Relaxed structures from a DFT study of Ni on In's site in InAl3As4 (P-43m)

They can include metastable forms and reference structures, such as a clean host or a free molecule. Learned potentials proposed many of the starting structures, and made any amorphous part.

A periodic cell (Al18As24In5Ni, charge -1, atomic moments summing to 1.6 μB), relaxed in r2SCAN with forces of up to 0.15 eV/Å left:
48
Lattice="-5.7807 -5.7807 5.7807 -5.7807 5.7807 5.7807 -5.7807 0 -11.5614" pbc="T T T"
Al -8.665 -0.004 -8.672
As -7.3 1.525 -7.276
Al -8.734 -2.953 -5.779
In -5.794 0.001 -5.777
Al -8.702 2.956 -5.813
As -10.217 -4.432 -4.44
As -7.319 -1.528 -4.293
As -10.061 1.537 -4.289
Al -11.554 -2.957 -2.957
Al -5.789 -2.884 -2.896
Al -8.681 0.009 -2.906
Al -11.586 2.962 -2.94
Al -2.836 0.027 -2.83
As -7.301 -4.283 -1.529
As -10.059 -1.534 -1.543
As -4.28 -1.496 -1.507
As -13.062 1.534 -1.541
As -7.283 1.499 -1.497
As -10.054 4.292 -1.513
As -15.897 -1.35 -1.438
Al -8.67 -2.89 -0.002
In -11.564 0.001 -0.046
In -5.773 -0.003 0.036
Al -8.669 2.905 -0.002
As -1.436 -1.337 1.426
As -10.04 -4.283 1.524
As -13.058 -1.491 1.499
As -7.28 -1.533 1.537
As -10.057 1.499 1.493
As -4.279 1.532 1.534
As -7.283 4.297 1.506
Al -14.505 0.026 2.825
Al -11.554 -2.883 2.89
Al -8.659 0.009 2.902
Al -5.755 2.958 2.93
Al -5.788 -2.957 2.954
As -10.02 -1.53 4.285
As -4.275 -1.507 4.272
As -7.28 1.538 4.286
As -7.129 -4.431 4.44
Al -8.608 -2.952 5.775
In -11.542 0.002 5.767
In -5.778 0.004 5.775
Al -8.635 2.96 5.809
Ni -5.773 5.654 5.77
As -7.281 -1.505 7.282
As -10.039 1.526 7.273
Al -8.673 -0.005 8.665

A periodic cell (Al18As24In5Ni, charge +1), relaxed in r2SCAN with forces of up to 0.11 eV/Å left:
48
Lattice="-5.7807 -5.7807 5.7807 -5.7807 5.7807 5.7807 -5.7807 0 -11.5614" pbc="T T T"
As -7.33 1.524 -7.263
Al -8.718 -2.963 -5.849
In -5.813 -0.016 -5.762
Al -8.684 2.97 -5.774
As -10.233 -4.501 -4.503
As -7.356 -1.56 -4.312
As -10.065 1.546 -4.308
Al -11.609 -2.991 -2.969
Al -11.541 2.998 -2.97
Al -8.695 -0.01 -2.92
Al -5.773 2.869 -2.877
Al -2.885 -0.051 -2.845
As -7.326 -4.302 -1.554
As -10.064 -1.585 -1.581
As -13.042 1.555 -1.598
As -4.344 -1.504 -1.511
As -7.298 1.474 -1.5
As -10.061 4.293 -1.503
As -15.863 -1.251 -1.425
In -11.552 -0.005 -0.092
Al -8.681 -2.921 -0.008
Al -8.681 2.875 -0.008
In -5.808 -0.007 0.068
As -1.498 -1.238 1.407
As -10.041 -4.301 1.536
As -13.018 -1.497 1.49
As -10.064 1.473 1.485
As -7.298 4.301 1.484
As -7.294 -1.583 1.564
As -4.326 1.554 1.58
Al -14.479 -0.052 2.828
Al -8.668 -0.011 2.903
Al -2.954 0.031 2.935
Al -11.594 2.868 2.858
Al -5.823 2.997 2.949
Al -5.755 -2.992 2.953
As -10.008 -1.562 4.291
As -4.305 -1.519 4.277
As -7.299 1.547 4.291
As -7.141 -4.5 4.494
In -11.543 -0.012 5.74
Al -8.648 -2.961 5.833
In -5.79 0.02 5.769
Al -8.675 2.973 5.76
Ni -5.789 5.58 5.765
As -7.274 -1.516 7.265
As -10.032 1.522 7.252
Al -8.626 0.023 8.61

A periodic cell (Al18As24In5Ni, charge +1, atomic moments summing to 1.4 μB), relaxed in r2SCAN with forces of up to 0.11 eV/Å left:
48
Lattice="-5.7807 -5.7807 5.7807 -5.7807 5.7807 5.7807 -5.7807 0 -11.5614" pbc="T T T"
Al -8.681 0.041 -8.656
As -7.331 1.543 -7.249
Al -8.699 -2.952 -5.829
In -5.815 -0.008 -5.768
Al -8.702 2.978 -5.747
As -10.173 -4.469 -4.394
As -7.335 -1.555 -4.296
As -13.064 -1.511 -4.274
As -10.052 1.526 -4.289
Al -11.596 -2.956 -2.926
Al -8.673 -0.009 -2.906
Al -2.897 -0.022 -2.891
Al -5.77 2.878 -2.882
Al -11.513 2.974 -2.941
As -10.048 -1.562 -1.56
As -13.033 1.546 -1.571
As -7.286 -4.287 -1.519
As -4.312 -1.487 -1.514
As -7.287 1.486 -1.501
As -10.049 4.299 -1.488
As -15.943 -1.29 -1.389
In -11.534 -0.004 -0.06
Al -8.67 -2.911 -0.004
In -5.8 -0.006 0.05
Al -8.668 2.88 -0.004
As -1.402 -1.289 1.391
As -10.054 -4.287 1.512
As -13.025 -1.482 1.504
As -10.049 1.488 1.498
As -7.287 4.304 1.48
As -7.289 -1.56 1.552
As -4.311 1.545 1.564
Al -5.748 -2.958 2.92
Al -14.442 -0.023 2.884
Al -8.665 -0.009 2.901
Al -11.572 2.877 2.874
Al -5.823 2.977 2.932
As -10.004 -1.557 4.285
As -4.275 -1.517 4.266
As -7.284 1.528 4.282
As -7.179 -4.468 4.397
Al -8.635 2.977 5.739
Ni -5.781 -5.771 5.779
Al -8.642 -2.95 5.823
In -11.519 -0.007 5.755
In -5.778 0.012 5.776
As -10.009 1.542 7.249
Al -8.659 0.035 8.651

A periodic cell (Al18As24In5Ni, charge +3), relaxed in r2SCAN:
48
Lattice="-5.7807 -5.7807 5.7807 -5.7807 5.7807 5.7807 -5.7807 0 -11.5614" pbc="T T T"
Al -8.664 0.071 -8.675
As -7.316 1.544 -7.25
Al -8.673 -2.898 -5.857
In -5.801 -0.008 -5.759
Al -8.688 2.94 -5.712
As -10.188 -4.455 -4.447
As -13.08 -1.477 -4.251
As -7.327 -1.546 -4.292
As -10.039 1.503 -4.272
Al -11.622 -2.919 -2.914
Al -2.904 -0.054 -2.881
Al -8.657 -0.029 -2.885
Al -5.764 2.863 -2.873
Al -11.48 2.956 -2.942
As -10.036 -1.573 -1.554
As -13.031 1.562 -1.566
As -7.304 -4.289 -1.541
As -4.326 -1.494 -1.506
As -7.285 1.491 -1.498
As -10.051 4.302 -1.49
As -15.974 -1.306 -1.332
In -11.535 -0.009 -0.076
Al -8.667 -2.93 -0.003
Al -8.669 2.878 -0.008
In -5.797 -0.006 0.063
As -1.383 -1.315 1.338
As -10.036 -4.289 1.529
As -7.289 -1.569 1.542
As -13.009 -1.488 1.497
As -10.044 1.492 1.494
As -7.291 4.308 1.48
As -4.312 1.568 1.569
Al -5.725 -2.922 2.908
Al -14.435 -0.059 2.873
Al -8.675 -0.035 2.875
Al -11.577 2.861 2.862
Al -5.868 2.959 2.934
As -4.258 -1.489 4.244
As -10.008 -1.554 4.279
As -7.303 1.501 4.269
As -7.159 -4.453 4.447
In -11.531 -0.012 5.743
Al -8.651 2.935 5.71
Ni -5.785 -5.755 5.785
In -5.776 0.02 5.774
Al -8.662 -2.899 5.857
As -10.032 1.538 7.249
Al -8.675 0.072 8.669

A periodic cell (Al18As24In5Ni, charge -3), relaxed in r2SCAN with forces of up to 0.10 eV/Å left:
48
Lattice="-5.7807 -5.7807 5.7807 -5.7807 5.7807 5.7807 -5.7807 0 -11.5614" pbc="T T T"
Al -8.576 -0.063 -8.743
As -10.024 -1.507 -7.301
As -7.297 1.526 -7.295
Al -8.742 2.958 -5.851
Ni -11.548 -5.766 -5.78
In -11.548 -0.028 -5.778
In -5.787 0.023 -5.792
Al -8.755 -2.959 -5.726
As -10.233 -4.435 -4.441
As -12.867 4.452 -4.447
As -13.075 -1.503 -4.253
As -7.292 -1.503 -4.277
As -10.059 1.526 -4.275
Al -11.517 -2.957 -2.966
Al -5.772 -2.857 -2.866
Al -8.674 0.02 -2.894
Al -11.632 2.953 -2.948
Al -14.525 -0.062 -2.808
Al -2.791 0.074 -2.809
As -7.291 -4.27 -1.506
As -10.061 -1.503 -1.514
As -4.231 -1.493 -1.492
As -13.09 1.524 -1.512
As -7.269 1.517 -1.492
As -10.057 4.284 -1.515
Al -8.661 -2.859 0.008
In -11.587 0.013 -0.018
In -5.735 0.013 0.025
Al -8.662 2.926 0.008
As -10.035 -4.268 1.519
As -13.089 -1.49 1.503
As -7.26 -1.498 1.528
As -10.059 1.518 1.505
As -4.232 1.521 1.522
As -7.263 4.288 1.526
Al -14.533 0.075 2.819
Al -11.554 -2.858 2.879
Al -8.651 0.024 2.905
Al -5.807 -2.957 2.975
Al -5.692 2.949 2.958
As -10.028 -1.505 4.286
As -7.264 1.526 4.289
As -7.093 -4.433 4.449
As -4.452 4.447 4.452
Al -8.568 -2.957 5.737
In -11.533 0.023 5.799
Al -8.581 2.958 5.865
As -10.026 1.525 7.307

A periodic cell (Al18As24In5Ni, charge -2, atomic moments summing to 0.9 μB), relaxed in r2SCAN with forces of up to 0.15 eV/Å left:
48
Lattice="-5.7807 -5.7807 5.7807 -5.7807 5.7807 5.7807 -5.7807 0 -11.5614" pbc="T T T"
As -7.324 1.524 -7.288
Al -8.741 -2.979 -5.753
In -5.814 0.006 -5.798
Al -8.731 2.974 -5.832
As -10.187 -4.45 -4.397
As -7.314 -1.526 -4.29
As -10.068 1.535 -4.29
Al -11.536 -2.976 -2.956
Al -11.611 2.969 -2.95
Al -5.785 -2.877 -2.883
Al -8.685 0.012 -2.911
Al -2.845 0.047 -2.859
As -7.28 -4.279 -1.5
As -10.062 -1.522 -1.536
As -4.265 -1.492 -1.512
As -13.07 1.521 -1.54
As -7.283 1.501 -1.502
As -10.058 4.285 -1.511
Al -8.67 -2.878 -0.002
Ni -17.333 0 -0.006
In -11.573 0.003 -0.036
In -5.765 -0.001 0.027
Al -8.671 2.906 -0.002
As -1.371 -1.32 1.372
As -10.06 -4.279 1.497
As -13.074 -1.487 1.504
As -7.275 -1.523 1.533
As -10.058 1.501 1.501
As -4.271 1.518 1.532
As -7.281 4.287 1.502
Al -11.558 -2.877 2.876
Al -14.495 0.049 2.853
Al -8.655 0.011 2.907
Al -2.855 -0.049 2.854
Al -5.73 2.966 2.939
Al -5.804 -2.98 2.954
As -10.025 -1.531 4.282
As -4.271 -1.529 4.271
As -7.272 1.536 4.284
As -7.156 -4.456 4.398
Al -8.598 -2.979 5.75
In -11.523 0.005 5.787
In -5.778 -0.016 5.775
Al -8.608 2.974 5.826
As -7.284 -1.525 7.284
As -10.016 1.525 7.282
Al -8.703 -0.049 8.7
As -10.187 -1.328 10.176

A periodic cell (Al18As24In5Ni, charge +2, atomic moments summing to 0.7 μB), relaxed in r2SCAN:
48
Lattice="-5.7807 -5.7807 5.7807 -5.7807 5.7807 5.7807 -5.7807 0 -11.5614" pbc="T T T"
As -7.329 1.525 -7.259
Al -8.696 -2.933 -5.858
In -5.811 -0.02 -5.763
Al -8.69 2.944 -5.744
As -10.204 -4.464 -4.457
As -7.346 -1.559 -4.305
As -10.058 1.514 -4.295
Al -11.513 2.961 -2.956
Al -11.626 -2.956 -2.938
Al -2.906 -0.062 -2.871
Al -8.681 -0.024 -2.906
Al -5.777 2.863 -2.878
As -10.058 -1.58 -1.569
As -13.045 1.547 -1.586
As -7.32 -4.299 -1.549
As -4.339 -1.508 -1.511
As -7.296 1.477 -1.502
As -10.062 4.29 -1.501
As -15.934 -1.297 -1.373
In -11.548 -0.01 -0.082
Al -8.681 -2.929 -0.009
Al -8.68 2.869 -0.01
In -5.808 -0.011 0.058
As -1.435 -1.293 1.363
As -10.046 -4.299 1.529
As -7.298 -1.578 1.549
As -13.021 -1.501 1.489
As -10.062 1.478 1.486
As -7.299 4.296 1.482
As -4.321 1.547 1.569
Al -5.742 -2.957 2.921
Al -14.457 -0.064 2.853
Al -8.68 -0.026 2.886
Al -2.914 0.04 2.9
Al -11.589 2.862 2.858
Al -5.85 2.961 2.934
As -10.017 -1.561 4.283
As -4.285 -1.507 4.256
As -7.305 1.515 4.277
As -7.172 -4.463 4.452
In -11.545 -0.018 5.739
Al -8.669 2.945 5.728
Al -8.668 -2.931 5.842
In -5.79 0.011 5.77
Ni -5.791 5.734 5.771
As -10.036 1.524 7.248
As -7.297 -1.501 7.288
Al -8.667 0.035 8.645

A periodic cell (Al36As48In11Ni, charge -1, atomic moments summing to 1.6 μB), relaxed in r2SCAN:
96
Lattice="5.7807 11.5614 5.7807 5.7807 5.7807 -11.5614 -5.7807 11.5614 -5.7807" pbc="T T T"
As 1.335 18.711 -15.975
Al 2.825 17.366 -14.514
Al 2.898 23.124 -14.441
As 1.498 15.845 -13.076
As 4.246 18.849 -13.094
In 0.003 11.579 -11.583
In 5.776 11.565 -11.564
Al 2.884 14.463 -11.568
In -0.003 17.363 -11.58
In 5.778 17.366 -11.562
Al 2.889 20.242 -11.573
As 4.272 10.062 -10.057
As 1.506 13.077 -10.055
As -1.502 15.85 -10.069
As 4.278 15.845 -10.06
As 1.51 18.86 -10.054
As 4.281 21.625 -10.066
As 7.309 18.847 -10.031
Al 5.788 8.62 -8.727
Al 2.888 11.557 -8.674
Al -0.008 14.457 -8.67
Al 5.79 14.464 -8.668
Al 2.889 17.343 -8.67
Al 5.792 20.245 -8.672
Al 2.892 23.126 -8.673
Al 8.66 23.124 -8.68
Al 5.748 26.086 -8.73
Al 8.729 17.367 -8.605
As 4.254 7.305 -7.293
As 7.274 10.041 -7.312
As 1.492 10.068 -7.28
As -1.523 13.078 -7.3
As 4.269 13.08 -7.296
As 1.496 15.846 -7.279
As 7.289 15.847 -7.281
As 4.27 18.862 -7.298
As 1.501 21.627 -7.28
As 7.304 21.61 -7.276
As 4.274 24.659 -7.317
As 10.178 18.722 -7.12
In -0.008 5.781 -5.77
Al 2.887 8.681 -5.779
In -0.017 11.582 -5.78
In 5.801 11.579 -5.797
Al -2.963 14.386 -5.761
Al 2.89 14.459 -5.777
In -0.021 17.345 -5.765
In 5.788 17.361 -5.781
Al 2.889 20.233 -5.776
Al 8.716 20.189 -5.791
Al 8.723 14.526 -5.749
As 10.143 16.018 -4.37
As 1.505 7.294 -4.266
As -1.517 10.065 -4.283
As 4.287 10.073 -4.283
As 1.507 13.079 -4.267
As 7.312 13.093 -4.281
As -1.54 15.814 -4.285
As 4.281 15.844 -4.279
As 1.502 18.853 -4.264
As 7.286 18.862 -4.266
As 4.279 21.63 -4.288
Al 2.885 5.772 -2.886
Al -0.009 8.685 -2.894
Al 5.781 8.678 -2.888
Al 2.892 11.563 -2.888
Al -0.013 14.46 -2.888
Al 5.787 14.456 -2.888
Al 2.89 17.34 -2.887
Al 8.684 17.333 -2.912
Al 5.774 20.235 -2.894
Al 0.037 20.281 -2.854
Al 2.874 23.097 -2.877
As 1.5 4.274 -1.501
As -1.516 7.296 -1.515
As 4.263 7.298 -1.507
As 1.502 10.065 -1.5
As 4.265 13.083 -1.508
As 1.497 15.842 -1.497
As 7.287 15.845 -1.504
As -1.51 18.883 -1.51
As 4.263 18.855 -1.504
As 1.455 21.717 -1.445
Al 2.894 8.686 0.015
In 5.777 11.579 0.012
Al 2.889 14.462 0.017
Al 8.664 14.45 0.001
In -0.003 17.376 -0.004
Al 2.859 20.274 -0.032
Ni 0.026 23.021 -0.046
As 1.51 7.289 1.511
As 4.283 10.067 1.518
As 7.291 13.072 1.52
As 4.287 15.819 1.535
As 1.504 18.875 1.505
Al 5.76 14.389 2.962

A periodic cell (Al36As48In11Ni, charge +1, atomic moments summing to 1.5 μB), relaxed in r2SCAN:
96
Lattice="5.7807 11.5614 5.7807 5.7807 5.7807 -11.5614 -5.7807 11.5614 -5.7807" pbc="T T T"
As 1.367 18.719 -15.97
Al 0.021 14.505 -14.489
Al 2.853 17.357 -14.486
Al 2.898 11.568 -14.441
As 4.271 13.092 -13.067
As 1.505 15.852 -13.061
As 4.252 18.857 -13.086
As 4.26 24.636 -13.078
Ni 5.783 5.784 -11.555
In -0.007 11.591 -11.557
In 5.78 11.593 -11.559
Al 2.891 14.472 -11.553
In 0.003 17.363 -11.561
In 5.782 17.375 -11.556
Al 2.888 20.241 -11.566
In 5.774 23.146 -11.564
Al 2.934 8.656 -11.549
As 4.281 10.076 -10.056
As 7.289 13.09 -10.05
As -1.506 15.854 -10.052
As 4.277 15.862 -10.054
As 4.278 21.626 -10.061
As 1.502 13.087 -10.046
As 1.506 18.863 -10.049
As 7.307 18.869 -10.031
As 7.292 24.63 -10.049
Al 2.93 5.826 -8.715
Al -0.014 8.701 -8.661
Al 5.777 8.651 -8.716
Al 2.89 11.578 -8.667
Al 8.66 11.562 -8.679
Al -0.003 14.477 -8.659
Al 5.78 14.475 -8.67
Al 2.887 17.361 -8.661
Al 5.786 20.251 -8.661
Al 2.899 23.143 -8.681
Al -2.938 11.606 -8.627
Al 8.709 17.368 -8.63
As 4.28 7.306 -7.29
As 7.278 10.039 -7.312
As 1.505 10.073 -7.283
As -1.513 13.087 -7.278
As 4.27 13.093 -7.287
As 1.498 15.862 -7.266
As 7.282 15.866 -7.287
As 4.26 18.882 -7.279
As 1.502 21.65 -7.284
As 7.307 21.609 -7.263
As 4.282 24.667 -7.312
As 10.197 18.722 -7.14
Al 2.898 2.921 -5.791
In 0.002 5.809 -5.784
Al -2.93 8.724 -5.759
Al 2.898 8.697 -5.78
In -0.003 11.582 -5.773
In 5.797 11.586 -5.801
Al -2.939 14.431 -5.781
Al 2.888 14.475 -5.768
Al 8.703 14.508 -5.803
In -0.023 17.367 -5.76
In 5.776 17.375 -5.785
Al 2.87 20.261 -5.768
As 10.185 15.963 -4.409
As 1.512 7.306 -4.275
As -1.504 10.073 -4.273
As 4.292 10.082 -4.28
As 1.508 13.083 -4.271
As 7.315 13.105 -4.291
As -1.535 15.82 -4.281
As 4.274 15.87 -4.275
As 7.281 18.877 -4.275
As 4.24 21.65 -4.25
As 1.487 18.885 -4.241
Al 2.891 5.798 -2.886
Al 0.004 8.692 -2.886
Al 5.788 8.695 -2.889
Al 2.897 11.58 -2.889
Al -0.009 14.461 -2.888
Al 5.788 14.481 -2.906
Al 2.878 17.362 -2.877
Al -0.026 20.289 -2.854
Al 0.01 2.875 -2.842
As 1.503 4.295 -1.496
As 4.271 7.311 -1.507
As 1.504 10.08 -1.501
As 4.278 13.101 -1.516
As 1.498 15.845 -1.499
As 7.308 15.868 -1.537
As 4.247 18.885 -1.495
As 1.366 21.744 -1.37
Al 2.888 8.694 0.003
In 5.772 11.594 -0.003
Al 2.896 14.471 0.01
As 4.271 10.085 1.504
As 7.282 13.095 1.503
As 4.296 15.827 1.53

A periodic cell (Al36As48In11Ni, charge -2, atomic moments summing to 0.9 μB), relaxed in r2SCAN:
96
Lattice="5.7807 11.5614 5.7807 5.7807 5.7807 -11.5614 -5.7807 11.5614 -5.7807" pbc="T T T"
As 1.362 18.697 -15.936
Al 2.831 17.37 -14.508
Al 2.901 23.106 -14.433
As 4.264 13.052 -13.074
As 1.506 15.824 -13.081
As 4.254 18.838 -13.082
In 5.776 11.54 -11.559
Al 2.88 14.442 -11.567
In 0.002 17.339 -11.586
In 5.779 17.358 -11.56
Al 2.895 20.233 -11.567
As 4.277 10.032 -10.057
As 1.504 13.05 -10.051
As -1.5 15.827 -10.066
As 4.279 15.825 -10.06
As 1.512 18.841 -10.054
As 4.282 21.617 -10.061
As 7.303 18.835 -10.036
Al 5.825 8.607 -8.727
Al 2.895 11.529 -8.675
Al -0.021 14.42 -8.663
Al 5.796 14.448 -8.663
Al 2.889 17.322 -8.667
Al 0.001 20.221 -8.666
Al 5.794 20.235 -8.672
Al 2.891 23.118 -8.668
Al 8.654 23.104 -8.682
Al 5.743 26.073 -8.746
As 4.271 7.286 -7.306
As 1.492 10.046 -7.277
As 7.275 10.039 -7.293
As -1.544 13.053 -7.281
As 4.273 13.059 -7.292
As 1.491 15.818 -7.283
As 7.304 15.828 -7.284
As 4.274 18.845 -7.297
As 1.501 21.612 -7.276
As 7.29 21.606 -7.267
As 4.272 24.651 -7.312
As 10.16 18.705 -7.151
Al 2.893 8.648 -5.786
In -0.027 11.556 -5.775
In 5.808 11.572 -5.778
Al 2.892 14.44 -5.776
In -0.011 17.329 -5.761
In 5.806 17.344 -5.786
Al 2.894 20.219 -5.77
Al 8.73 20.169 -5.823
In 5.756 23.121 -5.79
Al -2.97 14.368 -5.72
Al 8.753 14.516 -5.741
As 10.232 15.992 -4.445
As 1.506 7.268 -4.267
As -1.528 10.043 -4.279
As 4.284 10.05 -4.284
As 1.503 13.06 -4.266
As 7.317 13.09 -4.276
As -1.529 15.807 -4.28
As 4.288 15.828 -4.282
As 1.503 18.843 -4.265
As 7.308 18.844 -4.275
As 4.256 21.616 -4.254
Al 8.751 17.292 -2.969
Al 2.88 5.743 -2.879
Al -0.014 8.665 -2.899
Al 2.892 11.545 -2.887
Al -0.011 14.449 -2.881
Al 5.797 14.447 -2.882
Al 2.895 17.331 -2.893
Al 5.781 20.208 -2.9
Al 0.049 20.273 -2.833
Al 2.81 23.05 -2.813
As 1.496 4.244 -1.493
As 4.264 7.275 -1.506
As 1.499 10.044 -1.5
As 4.268 13.069 -1.507
As 1.501 15.834 -1.5
As 7.319 15.839 -1.523
As 4.261 18.847 -1.507
As -1.51 18.86 -1.517
As 1.352 21.71 -1.356
Ni 0.029 0.036 -0.034
Al 2.897 8.669 0.017
In 5.773 11.56 0.023
Al 8.655 14.426 0.008
Al 2.887 14.451 0.016
In 5.78 17.326 -0.015
In -0.001 17.369 -0.003
Al 2.83 20.273 -0.047
As 1.512 7.268 1.512
As 4.281 10.045 1.525
As 7.281 13.052 1.536
As 4.291 15.815 1.521
As 1.511 18.855 1.507
Al 2.952 11.59 2.951
Al 5.727 14.373 2.965

A periodic cell (Al36As48In11Ni, atomic moments summing to 2.1 μB), relaxed in r2SCAN:
96
Lattice="5.7807 11.5614 5.7807 5.7807 5.7807 -11.5614 -5.7807 11.5614 -5.7807" pbc="T T T"
As 1.373 18.722 -15.967
Al 0.002 14.494 -14.491
Al 2.847 17.344 -14.492
Al 2.886 23.111 -14.454
As 4.267 13.077 -13.073
As 1.5 15.843 -13.068
As 4.25 18.846 -13.09
As 4.263 24.633 -13.076
Al 2.933 8.633 -11.553
In -0.003 11.575 -11.56
In 5.778 11.573 -11.562
Al 2.887 14.459 -11.562
In -0.002 17.355 -11.567
Al 2.888 20.23 -11.567
In 5.777 23.138 -11.563
Ni 5.781 28.89 -11.557
As 4.277 10.063 -10.058
As -1.503 15.843 -10.061
As 4.276 15.845 -10.058
As 1.509 18.852 -10.05
As 4.281 21.616 -10.062
As 1.507 13.077 -10.048
As 7.29 13.073 -10.05
As 7.309 18.847 -10.03
As 7.29 24.629 -10.049
Al 2.923 5.79 -8.71
Al 5.776 8.633 -8.716
Al -0.011 8.68 -8.667
Al 2.888 11.558 -8.67
Al -0.003 14.461 -8.665
Al 5.784 14.461 -8.671
Al 2.888 17.342 -8.664
Al 5.788 20.235 -8.665
Al 2.896 23.123 -8.677
Al 8.672 23.113 -8.668
Al -2.932 11.571 -8.636
Al 8.714 17.345 -8.626
As 4.267 7.297 -7.294
As 7.277 10.031 -7.311
As 1.499 10.062 -7.282
As -1.516 13.078 -7.292
As 4.268 13.08 -7.294
As 1.497 15.849 -7.27
As 7.285 15.847 -7.283
As 4.263 18.863 -7.285
As 1.503 21.629 -7.283
As 7.304 21.598 -7.266
As 4.278 24.652 -7.313
As 10.19 18.719 -7.149
Al 2.892 2.9 -5.789
In -0.001 5.795 -5.781
Al -2.933 8.713 -5.775
Al 2.893 8.68 -5.781
In -0.007 11.575 -5.781
In 5.796 11.574 -5.801
Al -2.937 14.414 -5.782
Al 2.89 14.458 -5.774
Al 8.708 14.495 -5.785
In -0.021 17.355 -5.763
In 5.78 17.357 -5.782
Al 2.878 20.239 -5.769
As 10.173 15.963 -4.395
As 1.511 7.296 -4.27
As -1.508 10.064 -4.279
As 4.29 10.069 -4.283
As 1.509 13.072 -4.269
As 7.314 13.088 -4.286
As -1.531 15.812 -4.283
As 4.276 15.849 -4.275
As 7.283 18.86 -4.269
As 4.25 21.635 -4.259
As 1.492 18.869 -4.244
Al 2.889 5.777 -2.89
Al -0.004 8.679 -2.891
Al 5.784 8.677 -2.889
Al 2.895 11.561 -2.89
Al -0.008 14.449 -2.89
Al 5.788 14.458 -2.899
Al 2.882 17.343 -2.881
Al 0.005 2.853 -2.845
Al -0.007 20.277 -2.849
As 1.502 4.282 -1.502
As 4.265 7.299 -1.509
As 1.502 10.063 -1.503
As 4.273 13.082 -1.514
As 1.498 15.834 -1.498
As 7.299 15.853 -1.527
As 4.246 18.872 -1.499
As 1.382 21.745 -1.384
Al 2.888 8.68 0.006
In 0 11.577 0.001
In 5.778 11.576 0.002
Al 2.893 14.453 0.01
As 4.277 10.066 1.506
As 7.29 13.08 1.504
As 4.293 15.816 1.525

A periodic cell (Al18As24In5Ni, charge +2, net moment 1 μB), relaxed in HSE06 with forces of up to 0.14 eV/Å left:
48
Lattice="-5.7807 -5.7807 5.7807 -5.7807 5.7807 5.7807 -5.7807 0 -11.5614" pbc="T T T"
As -7.328 1.531 -7.255
Al -8.689 -2.929 -5.863
In -5.81 -0.017 -5.761
Al -8.693 2.942 -5.738
As -10.191 -4.449 -4.445
As -7.344 -1.561 -4.304
As -10.055 1.505 -4.293
Al -11.503 2.962 -2.962
Al -11.633 -2.951 -2.937
Al -2.907 -0.07 -2.87
Al -8.679 -0.027 -2.903
Al -5.777 2.861 -2.878
As -7.324 -4.301 -1.551
As -10.06 -1.583 -1.567
As -13.042 1.554 -1.594
As -4.345 -1.511 -1.512
As -7.295 1.474 -1.502
As -10.062 4.29 -1.496
As -15.918 -1.301 -1.38
In -11.55 -0.007 -0.078
Al -8.681 -2.933 -0.007
Al -8.678 2.865 -0.009
In -5.808 -0.009 0.055
As -1.453 -1.298 1.373
As -10.042 -4.302 1.533
As -7.296 -1.582 1.549
As -13.018 -1.507 1.487
As -10.062 1.476 1.485
As -7.295 4.295 1.48
As -4.326 1.553 1.571
Al -5.737 -2.957 2.921
Al -14.454 -0.073 2.851
Al -8.681 -0.028 2.883
Al -2.918 0.052 2.905
Al -11.59 2.858 2.857
Al -5.854 2.961 2.939
As -10.021 -1.559 4.281
As -4.284 -1.507 4.255
As -7.305 1.506 4.273
As -7.188 -4.452 4.449
In -11.547 -0.014 5.737
Al -8.667 2.943 5.715
Al -8.676 -2.925 5.845
In -5.789 0.008 5.77
Ni -5.79 5.731 5.773
As -10.033 1.531 7.245
As -7.299 -1.5 7.285
Al -8.666 0.042 8.64

A periodic cell (Al18As24In5Ni, charge +1, net moment 2 μB), relaxed in HSE06:
48
Lattice="-5.7807 -5.7807 5.7807 -5.7807 5.7807 5.7807 -5.7807 0 -11.5614" pbc="T T T"
Al -8.686 0.048 -8.651
As -7.332 1.547 -7.249
Al -8.7 -2.953 -5.831
In -5.816 -0.006 -5.768
Al -8.706 2.977 -5.748
As -10.165 -4.457 -4.376
As -7.335 -1.557 -4.297
As -13.064 -1.512 -4.276
As -10.052 1.521 -4.288
Al -11.599 -2.951 -2.922
Al -8.675 -0.012 -2.906
Al -2.899 -0.029 -2.892
Al -5.769 2.877 -2.879
Al -11.51 2.977 -2.947
As -10.051 -1.561 -1.553
As -13.034 1.552 -1.578
As -7.288 -4.287 -1.521
As -4.314 -1.492 -1.514
As -7.288 1.484 -1.503
As -10.05 4.297 -1.487
As -15.93 -1.294 -1.402
In -11.54 -0.001 -0.056
Al -8.671 -2.915 -0.002
In -5.795 -0.003 0.047
Al -8.666 2.881 -0.003
As -1.417 -1.286 1.402
As -10.055 -4.291 1.514
As -7.283 -1.563 1.547
As -13.026 -1.49 1.503
As -10.048 1.486 1.497
As -7.283 4.301 1.482
As -4.309 1.55 1.565
Al -5.746 -2.959 2.921
Al -14.439 -0.029 2.885
Al -8.662 -0.012 2.896
Al -11.572 2.874 2.87
Al -5.821 2.975 2.936
As -10.005 -1.553 4.288
As -4.276 -1.517 4.267
As -7.284 1.522 4.278
As -7.193 -4.461 4.391
Al -8.63 2.976 5.734
Ni -5.776 -5.769 5.777
Al -8.643 -2.947 5.823
In -11.52 -0.002 5.756
In -5.778 0.009 5.776
As -10.004 1.548 7.25
Al -8.656 0.036 8.648
